Simulation summary

We ran r2SCAN+rVV10 on NH2(ads) on clean Ru(10-10) (coverage 1.09 per nm², intact) and found that its shortest bond from adsorbate N to surface Ru is 2.09 Å and its largest change in N-H bond length on adsorption is -0.012 Å.